Calculated properties

Formula  Space group  System  Theory  Remark  Result
clean (110) surface of tantalum  -  surface Ta atom (bonded to H and 10 Ta, and to Si of the adsorbate; 0.1 Å above the adsorbate-free surface's top heavy atom) beside the adsorbed product of the step SiH4 → SiH3* + H*, coverage = 0.81/nm2  r2SCAN on r2SCAN+rVV10 geometries  the product may have lower forms  Bader effective charge of tantalum in the ground state 0.19 e; Bader charge of Ta with the core hole (hole charge included) -0.56 e
monoclinic hafnium dioxide  -  silicon at the hafnium position next to tin at the hafnium position, charge -1, spin 1/2, about C1 symmetry, nucleus: Sn with 6 O at 2.05 to 2.44 Å, part of the defect and with the most spin  DFT-HSE06  this charge is never the stable one; the isotropic part lacks core polarization  ¹¹⁹Sn isotropic hyperfine parameter -22147 MHz; axial component b of the tin-119 hyperfine tensor (A∥ = A<sub>iso</sub> + 2b) -121 MHz
ZnO:Bi (P63mc, [Bi] = 2.6×10²¹ cm⁻³, 6.25% of Zn sites)  -  non-SOC calculation, ordered array of neutral impurities, host at its undoped r2SCAN lattice constants  LAK on r2SCAN geometries  the same calculation in HSE06 missed its lab check  theoretical energy gap change of the dopant-free host with an equal number of excess electrons in a homogeneous neutralizing background -0.026 eV; optical band gap widening (undoped host, same electron concentration, jellium background) 1.948 eV; optical effective mass m*<sub>opt</sub> of the dopant-free host with as many extra electrons and a uniform neutralizing background 0.579 m_0; unscreened free-carrier plasma energy of the undoped crystal with as many electrons and a uniform neutralising background 2.51 eV
Sr-Sn co-doped wurtzite GaN with 12.5% Sr and 12.5% Sn on the cation sites  -  σ = 0, Ga<sub>36</sub>Sr<sub>6</sub>Sn<sub>6</sub>N<sub>48</sub> SQS (one configuration), homogeneous P reversal, wurtzite → h-BN-like → inverted wurtzite  DFT (LDA)  the same calculation in r2SCAN+rVV10 missed its lab check; real films switch at far lower fields  intrinsic E<sub>c</sub> from the steepest slope of the path (forward) 35.5 MV/cm; ideal coercive field from the steepest point of the switching energy profile, backward 33.1 MV/cm
amorphous SiO2 with 4.1 OH per nm²  -  band of the bend of OH bonded to Si (mixed with the motion of the slab's own bonds; the 3rd highest in wavenumber of 3 such; one mode per cell) at the reacting site before the step O-H* + Si(nPr)(OMe)3 → O-Si(OMe)3* + C3H8, 1.5 nm² cell  r2SCAN+rVV10  such values missed their lab check in r2SCAN+rVV10; one small patch, and a learned potential made the glass; less sure, as it couples to atoms that were held  wave number (harmonic) 832 cm⁻¹
diffusion of the pair of substitutional S and a vacancy on Si sites along the (112)[1-10] symmetric tilt grain boundary in C11b WSi2  -  -  RPBE  not checked against measurements  migration barrier along [1-10] 2.15 eV; migration barrier along [11-1] 3.00 eV; lowest activation energy for migration along the boundary minus that in the bulk 0.99 eV; migration barrier in the easiest direction minus the bulk's, plus the segregation energy -1.13 eV
amorphous SrTiO3  -  reaction Sr-O + HCl → Sr-Cl + H-O of one molecule with one Sr-O bond, at one 2.48 Å bond picked as typical, with the attacked Sr bonded to 6 O, and the leaving O to 1 Ti and 3 Sr at angles of 99°, 110° and 149° to the bond, in the product  r2SCAN+rVV10  a learned potential made the glass; other bonds change too; the molecule falls apart with no barrier; the attacked bond doesn't fully break  Sr(attacked)–O(leaving) distance 2.60 angstrom; Sr(attacked)–Cl(molecule) distance 3.00 angstrom; distance d(Cl–H) between the molecule's Cl and the H being transferred 2.35 angstrom; distance between the leaving O and the transferred H 0.98 angstrom
Bi/Ta co-substituted anatase TiO<sub>2</sub> with 1 Bi and 1 Ta on the Ti sublattice per 16 f.u.  -  lowest-energy configuration found, zero stress  DFT-PBEsol  the same calculation in r2SCAN+rVV10 missed its lab check; the rutile cell can't hold a distortion that may lower it; these methods wrongly put other TiO2 phases below rutile  total energy with respect to the rutile phase -41.0 meV per formula unit
amorphous oxide with a metal composition of In:Ga:Zn = 10:1:1  -  In atom (neighbours O at 2.05, 2.07, 2.09, 2.18 and 2.42 Å; nearest metal In at 3.17 Å; 3.77 Å from the defect) at interstitial H (charge +1; as a hydroxyl; nearest metals In at 2.8 Å, Zn at 2.8 Å, In at 2.9 Å, Ga at 3.4 Å and In at 3.7 Å)  DFT-r2SCAN  not checked against measurements; a learned potential made the glass; includes a lasting rearrangement of the glass; without the cell's charged background, about 0.2 eV higher per unit of positive charge; with the core hole its sign may differ  ΔE<sub>B</sub>(In 1s, initial state) with respect to the pristine-film In average -0.07 eV; initial-state indium 1s core-electron binding energy minus that of the same atom without the defect -0.30 eV
the gas-phase reaction MoH2Cp2 + Si(OH)(CH3)(OSiH3)2 → MoH(OSi(CH3)(OSiH3)2)Cp2 + H2  -  second reactant: a molecular model of a silanol beside a methyl; surface modeled: a low-k organosilicate  PW6B95-D3(BJ)//ωB97X-D3(BJ)  not checked against measurements  ΔH<sub>rxn</sub> at 298 K -17.3 kJ mol⁻¹
C substituting for Si at the coincidence interface of tetragonal MoSi2(110) with O-terminated α-quartz SiO2(0001)  -  one solute atom per 1.59 nm², matched at 9:7 surface cells, rotated by 19°, SiO2 strained by 4.4% and 4%  RPBE  not checked against measurements; an idealized interface, with no sites tried inside the SiO2; the partner has distorted; the solute relaxes over 1 Å off that site  impurity segregation energy at the most favourable site with respect to a substitutional lattice site in bulk MoSi<sub>2</sub> (negative = exothermic) -2.21 eV
transition state 2 of the aqueous-phase AlCl2(H2O)-OAl(OH)2(H2O) + HCl reaction (Al–O scission, cluster model of Al2O3)  -  3 further explicit waters, etchant at 1 mol/L, its parts already together, a path on which the metal first binds the new group; at this point: Al-O breaks  B3LYP-D4/C-PCM  -  r(Al–O_leaving) 3.024 angstrom; magnitude of the imaginary vibrational frequency 67 cm⁻¹
the reaction CH3OH* → CH2OH* + H* on Mo(321) precovered with 1.2 C6H6 per nm²  -  1.67 nm² cell  r2SCAN+rVV10//rev-vdW-DF2  not checked against measurements  ΔE<sub>rxn</sub> (species adsorbed separately) -0.79 eV
the gas-phase abstraction AlH(CH3)2 + CF3 → Al(CH3)2 + CHF3  -  -  CCSD(T)//ωB97X-D3(BJ)  -  ΔH<sub>rxn</sub> at 298 K -89.1 kJ mol⁻¹
zinc-blende ZnS  F-43m  Al on Zn's site next to a vacancy of Zn, charge -1, Cs symmetry  DFT-r2SCAN  the defect has a further local mode, which wasn't calculated  average distance between the defect Al and its 4 neighbouring S atoms in a supercell of 64 lattice sites sampled at a single k-point 2.274 angstrom; total spin magnetic moment 0 Bohr magnetons
reaction Ru(C2H5)Cp(CO)2* → Ru(cyclo[CCHCHCHCH])(C2H5)(CO)2* + H* on Ru(10-15) precovered with 1.8 (Cp) per nm²  -  surface cell area 1.69 nm²  r2SCAN+rVV10//rev-vdW-DF2  the same calculation in rev-vdW-DF2 missed its lab check on clean surfaces' barriers; it binds differently on the clean surface  change in apparent activation energy relative to the clean surface, both measured from the gas phase 0.19 eV
substitutional Mo on the Al sublattice at the L12 Al<sub>3</sub>Sc Σ11[1-10](113) STGB  -  one segregated atom for every 1.11 nm² of boundary  DFT-PBEsol  not checked against measurements  impurity segregation energy at the most favourable site with respect to a substitutional lattice site in bulk Al<sub>3</sub>Sc (negative = exothermic) -0.08 eV
SiH<sub>2</sub>N(CH<sub>3</sub>)<sub>2</sub>* → SiHN(CH<sub>3</sub>)<sub>2</sub>* + H* on Si-terminated HfSi(210) (b < c < a)  -  -  optB88-vdW//rev-vdW-DF2  not checked against measurements  ΔE<sub>rxn</sub> (species adsorbed separately) 0.06 eV
unsupported monolayer graphene  -  one impact of a neutral 25 eV Ne atom, incident along the normal, aimed at a point 0.1 Å from the highest C atom, on a line that passes 0.10 Å from C at the top and 1.36 Å from C at the top, slab at 0 K, depths below the host's highest atom, negative above it  r2SCAN molecular dynamics  one trajectory, not a mean  projectile's kinetic energy 0.8 fs into the simulation 25.00 eV; projectile's kinetic energy 5 fs into the simulation 24.63 eV; projectile's kinetic energy 9.3 fs into the simulation 21.49 eV; projectile's kinetic energy 14.7 fs into the simulation 7.24 eV; projectile's kinetic energy 15.8 fs into the simulation 4.39 eV; projectile's kinetic energy 35.3 fs into the simulation 1.66 eV
niobium metal (Nb)  Im-3m, no. 229  substrate-free layer, 1.17 nm thick, parallel to the (110) plane, 5 layers of atoms, upper face decorated with ordered nitrogen adatoms at an areal density of 6.4 nm⁻²  RPBE on rescaled r2SCAN geometries  functionals differ widely on its moments  largest local magnetic moment on any atom 0.00 Bohr magnetons
perovskite BaTiO3 with 2 La for Ba and 2 Sc for Ti in 8 formula units  -  one quasi-random cell, stress-free, space group Cm, pseudocubic axes a ≤ b ≤ c, single domain at 0 K and fixed strain  DFT (LDA)  the same calculation in r2SCAN+rVV10 missed its lab check; seems to include a switch that may be irreversible; the cell is polar, so this may be a frozen ferroelectric's response  differential permittivity along a averaged over fields from −1 to +1 MV/cm 230; polarization change ΔP along a under 1 MV/cm applied in the dielectrically stiffer sense 7.45 μC/cm2; W<sub>st</sub> (1 MV/cm, E ∥ a, stiffer sense) 3.35 J/cm³; ΔP<sub>a</sub> at E = 1 MV/cm (softer polarity) 33.12 μC/cm2; W<sub>st</sub> (1 MV/cm, E ∥ a, softer sense) 4.93 J/cm³
vacancy-compensated Gd-doped HfO<sub>2</sub> in the antipolar Pbca structure, 6.25% Gd on cation sites, 1.56% V_O on O sites  -  epitaxially strained to the (001) plane of the polar phase at +1% biaxial strain, in its own lowest-energy orientation, single Hf<sub>30</sub>Gd<sub>2</sub>O<sub>63</sub> SQS  DFT (LDA)  not checked against measurements  smallest pseudocubic lattice constant 4.950 angstrom; intermediate pseudocubic lattice parameter 5.046 angstrom; longest pseudocubic lattice parameter 5.251 angstrom
(0001) face of β-Si<sub>3</sub>N<sub>4</sub> bearing 6.0 NH<sub>2</sub> and 6.0 NH per 100 Å²  -  reaction N-H* + TiBr4 → N-TiBr3* + HBr (first ligand exchange), 1.50 nm² supercell  RPBE//r2SCAN+rVV10  not checked against measurements  energy change on reactant adsorption (adsorbed minus separated) 0.49 eV; ΔE from infinitely separated reactants to infinitely separated products 0.74 eV; energy of the adsorbed products relative to the separated reactants, prior to desorption 1.13 eV; energy of desorption of the volatile reaction product -0.39 eV
HfO<sub>2</sub> on InGaZn<sub>4</sub>O<sub>7</sub> (both amorphous)  -  Zn atom (bonded to 1 H at 1.84 Å and 4 O at 2.01 to 2.18 Å; bonded to the added H; 0.2 Å into the amorphous InGaZn4O7 from the interface) at an O vacancy with added 2 H (charge +2; 1.4 Å into the amorphous InGaZn4O7 from the interface) in a stack  PBEsol ΔSCF on HSE06 geometries  atoms' shifts narrowly missed their lab check; one small model of the interface; includes a wider rearrangement of the stack; atoms move off their sites  Zn 2p BE shift (reference: mean peak position inside the amorphous InGaZn<sub>4</sub>O<sub>7</sub>, defect absent) 0.06 eV; initial-state part of ΔE<sub>B</sub>(Zn 2p) w.r.t. the mean E<sub>B</sub> of interior sites in amorphous InGaZn<sub>4</sub>O<sub>7</sub> with the defect absent 0.17 eV; total minus initial-state Zn 2p BE shift, both measured from the mean line inside the amorphous InGaZn<sub>4</sub>O<sub>7</sub> with the defect absent -0.11 eV
amorphous oxide with a metal composition of In:Ga:Zn = 5:1:3  -  O atom (bonded to 4 In and 1 Zn; 2.76 Å from the defect) at an O vacancy holding one H (charge +1; as H on metal; the missing O was bonded to 2 In and 2 Zn; nearest metals Zn at 1.8 Å, In at 2.2 Å, In at 2.2 Å, Zn at 2.9 Å and Zn at 3.5 Å)  DFT-r2SCAN  not checked against measurements; a learned potential made the glass; without the cell's charged background, about 0.2 eV higher per unit of positive charge; with the core hole its sign may differ  ΔE<sub>B</sub>(O 1s, initial state) with respect to the pristine-film O average 0.07 eV; initial-state oxygen 1s core-electron binding energy minus that of the same atom without the defect 0.27 eV
O<sub>2</sub> as a molecular interstitial in an amorphous oxide with cation composition In:Zn = 1:1  -  at a site beside a void where it rests at charge 0 as a triplet O2 molecule, with O bonded to no metal, and O bonded to In at 2.41 Å, In at 2.62 Å  DFT-r2SCAN  a learned potential made the glass; not checked against measurements, and a related check on crystals missed; one site in one model; in a larger cell the conduction band may take its electrons  transition level ε(0/2-) measured down from the CBM 0.19 eV; transition level ε(-/2-) measured down from the CBM -0.17 eV
aqueous-phase conversion of [Ga(C<sub>10</sub>H<sub>12</sub>N<sub>2</sub>O<sub>8</sub>)]⁻ to [Ga(C<sub>10</sub>H<sub>12</sub>N<sub>2</sub>O<sub>8</sub>)(OH)]²⁻ that consumes H<sub>2</sub>O and liberates H⁺  -  ligand, in any protonation state: ethylenediaminetetraacetate  ωB97M-V/C-PCM//B3LYP-D4 with no outer waters and a literature proton hydration energy  the same calculation in ωB97M-V/SMD missed its lab check  −log K<sub>a</sub> at 25 °C 13.5
cubic scandium(III) oxide  Ia-3, no. 206  Mn<sub>i</sub> migration, path: the lowest for long-range travel, charge +3  DFT-PBEsol  a rival form or path lies close; not checked against measurements  volume of migration, defined as +∂E<sub>m</sub>/∂p 4.8 Å^3
NHNH adsorbed on the Rh(100) surface  -  -  r2SCAN+rVV10//rev-vdW-DF2  the same calculation in rev-vdW-DF2 missed its lab check on binding energies  adsorption free energy in the harmonic approximation at 200 °C and 10 Pa -2.11 eV; adsorption free energy in the harmonic approximation at 300 °C and 10 Pa -1.84 eV; adsorption free energy in the harmonic approximation at 400 °C and 10 Pa -1.57 eV
4H-SiC(0001) slab with one OH adsorbed on every first-layer Si atom  -  band of the O-H stretch of weakly hydrogen-bonded OH bonded to Si (6 modes per cell) at the reacting site after the step O-H* + MoO2Cl2 → O-MoO2Cl* + HCl, cell area 1.0 nm²  r2SCAN+rVV10  not checked against measurements; an idealized termination; the product may have lower forms  integrated IR absorption intensity per cell, polarised along the surface normal 96 km/mol
amorphous oxide with a metal composition of In:Ga:Zn = 3:2:1  -  O atom (bonded to 2 In and 1 Zn at 1.92 to 2.12 Å), pristine structure from quench run 3  r2SCAN with semicore states  such values missed their lab check; a learned potential made the glass  ¹⁷O quadrupolar coupling constant C_Q 3.40 MHz
clean (111) surface of iridium  -  band of the antisymmetric deformation of CH3 bonded to Si (6 modes per cell) at the reacting site before the step Cl* + SiMe3* → SiMe3Cl (earlier: SiMe3Cl dissociates at its bond to Cl), cell area 1.0 nm²  r2SCAN+rVV10  such values missed their lab check in r2SCAN+rVV10  intensity-weighted mean harmonic frequency 1429 cm⁻¹; harmonic wavenumber after deuteration (H → D) 1031 cm⁻¹